Computed values

Within r2SCAN+SOC, Mg substituting for In in PdNiIn4 in Fmmm (1 in 16) is found to have a D(E) averaged from about 0.4 eV below to about 0.4 eV above EF of 0.423 states/eV per atom.
Within HSE06, a neutral Te vacancy (site 2 of 4) in ZnIn5Te8 in C2 (28-atom cell) is found to have a D(E) averaged from about 0.4 eV below to about 0.4 eV above EF of 0.036 states/eV per atom.
Mg substituting for Ag in PtAg3 in Pm-3m (1 in 24) was studied in PBEsol, where its D(E) averaged from about 0.4 eV below to about 0.4 eV above EF equals 0.308 states/eV per atom.
The neutral W vacancy (V_W) in ScWF6 in #225 (32 atoms per supercell) was studied in r²SCAN, where its D(E) averaged from about 0.4 eV below to about 0.4 eV above EF equals 0.623 states/eV per atom.
Within r2SCAN+rVV10, Mo replacing Ru (Mo_Ru) in pyrochlore Lu2Ru2O7 (1-in-8 replacement) is found to have a D(E) averaged from about 0.4 eV below to about 0.4 eV above EF of 0.219 states/eV per atom, a spin polarization P close to the Fermi level of -90.48 %, a cell spin magnetic moment of 14 μB and a largest local spin magnetic moment μ_spin of 1.294 μB.
Sc3PtAu2In3 in #157 was studied in PBEsol, where its D(E) averaged from about 0.4 eV below to about 0.4 eV above EF equals 0.466 states/eV per atom.
Pt5Se8Te2 in #156 was studied in rev-vdW-DF2, where its D(E) averaged from about 0.4 eV below to about 0.4 eV above EF equals 0.330 states/eV per atom.
Within PBEsol, BaCuAs in #63 is found to have a D(E) averaged from about 0.4 eV below to about 0.4 eV above EF of 0.206 states/eV per atom.
Cu substituting for Mo in α-MoB2 in P6/mmm (25% Cu) was studied in HSE12, where its D(E) averaged from about 0.4 eV below to about 0.4 eV above EF equals 0.286 states/eV per atom.
Sb replacing P (Sb_P) in SrRhPF in #129 (1-in-8 replacement) was studied in r²SCAN, where its D(E) averaged from about 0.4 eV below to about 0.4 eV above EF equals 0.400 states/eV per atom.
Ta replacing Hf (Ta_Hf) in HfZrCTe in #164 (1-in-8 replacement) was studied in r2SCAN+SOC, where its D(E) averaged from about 0.4 eV below to about 0.4 eV above EF equals 0.273 states/eV per atom.
In replacing Au (In_Au) (site 1 of 2) in Au3Ag in #139 (1-in-24 replacement) was studied in mBEEF, where its D(E) averaged from about 0.4 eV below to about 0.4 eV above EF equals 0.278 states/eV per atom.
Within r²SCAN, the neutral N vacancy (V_N) (site 2 of 2) in Zr3Mo3N4 in #155 (40 atoms per supercell) is found to have a D(E) averaged from about 0.4 eV below to about 0.4 eV above EF of 0.476 states/eV per atom.
Within PBEsol, Se replacing O (Se_O) (next to 1 Cu) in Ba2CuO3 in #71 (1-in-15 replacement) is found to have a D(E) averaged from about 0.4 eV below to about 0.4 eV above EF of 0.128 states/eV per atom.
Within optB86b-vdW, Re replacing Mn (Re_Mn) in orthorhombic MnAl6 (1-in-4 replacement) is found to have a D(E) averaged from about 0.4 eV below to about 0.4 eV above EF of 0.316 states/eV per atom.
Within HSE06, the neutral Hf vacancy (V_Hf) in HfGaAl2 in #139 (36 atoms per supercell) is found to have a D(E) averaged from about 0.4 eV below to about 0.4 eV above EF of 0.277 states/eV per atom.
TaW8 in #139 was studied in r2SCAN+D3(BJ)-ATM (remark: doubtful), where its D(E) averaged from about 0.4 eV below to about 0.4 eV above EF equals 0.414 states/eV per atom.
Within PBEsol, LaAg4Sn in #216 is found to have a D(E) averaged from about 0.4 eV below to about 0.4 eV above EF of 0.498 states/eV per atom, a G_VRH of 11.44 GPa, a Young's modulus (Voigt–Reuss–Hill average) of 32.89 GPa, an elastic stiffness constant C11 of 91.72 GPa, an elastic stiffness constant C12 of 86.51 GPa and an elastic stiffness constant C44 of 26.92 GPa.
Within PBEsol, Cu replacing Ni (Cu_Ni) in Fe7Ni in #123 (1-in-4 replacement) (remark: doubtful) is found to have a D(E) averaged from about 0.4 eV below to about 0.4 eV above EF of 1.275 states/eV per atom, a spin polarization P close to the Fermi level of 8.47 %, a cell spin magnetic moment of 26.61 μB and a largest local spin magnetic moment μ_spin of 1.833 μB.
The neutral Te vacancy (V_Te) (5-fold site) in Sc4SbTe4 in #12 (27 atoms per supercell) was studied in PBEsol, where its D(E) averaged from about 0.4 eV below to about 0.4 eV above EF equals 0.459 states/eV per atom.
Within r2SCAN+rVV10, Hf5ZrFeSn2 in #38 is found to have a D(E) averaged from about 0.4 eV below to about 0.4 eV above EF of 0.809 states/eV per atom and an energy of mixing ΔE_mix (reference states: Zr6FeSn2 and Hf6FeSn2, both in space group P-62m) of 12.60 meV per atom.
Within MS-B86bl, Ta3NbCo8 in #115 is found to have a D(E) averaged from about 0.4 eV below to about 0.4 eV above EF of 1.112 states/eV per atom, a spin polarization P close to the Fermi level of 3.77 % and a largest local spin magnetic moment μ_spin of 1.315 μB.
Within PBEsol, the neutral Ru vacancy (V_Ru) (site 1 of 4) in Ti3Ru8Al5 in #107 (32 atoms per supercell) is found to have a D(E) averaged from about 0.4 eV below to about 0.4 eV above EF of 0.639 states/eV per atom.
NbW2Mo8 in #12 was studied in PBEsol, where its D(E) averaged from about 0.4 eV below to about 0.4 eV above EF equals 0.567 states/eV per atom, its G_VRH equals 131.1 GPa, its Young's modulus (Voigt–Reuss–Hill average) equals 340.2 GPa, its Poisson's ratio (Hill) equals 0.297, its longitudinal acoustic velocity (polycrystalline average) equals 6.178 km/s and its transverse sound velocity vt of the polycrystalline aggregate equals 3.317 km/s.